We ran r2SCAN+rVV10 on a polar Pca2_1 Hf0.5Zr0.5O2(001) slab between the Ti faces of two TiN(111) electrodes shorted together (8 cation planes thick, ordered alloy, at +2% biaxial strain, rock-salt TiN strained to fit the film, abrupt single-domain model, polarization counted from cubic fluorite, planes counted from the interface that the polarization points away from) (remark: not checked against measurements) and found that its plane-resolved DOS at E = E_F in cation plane no. 1 is 0.22 per eV per cation, its plane-resolved DOS at E = E_F in cation plane no. 2 is 0.017 per eV per cation, its plane-resolved DOS at E = E_F in cation plane no. 3 is 0.0029 per eV per cation, its plane-resolved DOS at E = E_F in cation plane no. 4 is 0.0019 per eV per cation, its plane-resolved DOS at E = E_F in cation plane no. 5 is 0.0077 per eV per cation and its plane-resolved DOS at E = E_F in cation plane no. 6 is 0.083 per eV per cation.